compound & space group & system & theory & result \\
\hline
tetragonal Nb₂MnAl₅ intermetallic & P4/nmm, #129 & double counting: fixed, bands: r2scan, kelvin: 600 & r²SCAN+DMFT at 600 K with a fixed double counting & smaller of the magnetic-ion shares of the valence and conduction band edge states in DMFT, taken as 0 when no gap exists or a wide band sets it 0.00 % \\
cubic Ti₂MnCu intermetallic & Fm3̄m, #225 & double counting: fixed, bands: pbesol, kelvin: 600 & PBEsol+DMFT at 600 K with a fixed double counting & smaller of the magnetic-ion shares of the valence and conduction band edge states in DMFT, taken as 0 when no gap exists or a wide band sets it 0.00 % \\
CrB-type VB & - & - & r²SCAN+DMFT at 600 K with a fixed double counting & smaller of the magnetic-ion shares of the valence and conduction band edge states in DMFT, taken as 0 when no gap exists or a wide band sets it 0.00 % \\
Mn2Ni3Ga & P-3m1 & double counting: fixed, bands: r2scan, kelvin: 600 & r²SCAN+DMFT at 600 K with a fixed double counting & smaller of the magnetic-ion shares of the valence and conduction band edge states in DMFT, taken as 0 when no gap exists or a wide band sets it 0.00 %; average long-lived magnetic moment of the Mn atoms from DMFT 3.52 Bohr magnetons \\